ωB97M-V/SMD//B3LYP-D4 with no outer waters gives the aqueous [Hf(HO$_{2}$)$_{2}$(O$_{2}$)(OH)$_{2}$]²⁻ ion (distorted pentagonal bipyramidal, singlet, ligand bound by 4 O and 1 OH, protonated at O and coordinated O; ligand, in any protonation state: peroxide) a lowest Wiberg bond order from Hf to the ligand's O of 0.51, a highest Wiberg bond order from Hf to the ligand's O of 0.63, a Wiberg bond order from Hf to the ligand's OH of 0.21, a WBI_min(Hf–OH) of 0.57 and a largest Hf–hydroxide Wiberg bond order of 0.70.

ωB97M-V/SMD//B3LYP-D4 with no outer waters predicts that aqueous-phase [Hf(NO$_{3}$)(OH)(H$_{2}$O)$_{5}$]2+ (dodecahedral, singlet, ligand bound by 2 O; ligand, in any protonation state: nitrate) has a lowest Wiberg bond order from Hf to the ligand's O of 0.31, a highest Wiberg bond order from Hf to the ligand's O of 0.38, a Wiberg bond index (WBI) between Hf and the hydroxo ligand of 0.94, a smallest WBI between Hf and a coordinated water molecule of 0.33 and a max. WBI(Hf–OH2) of 0.41.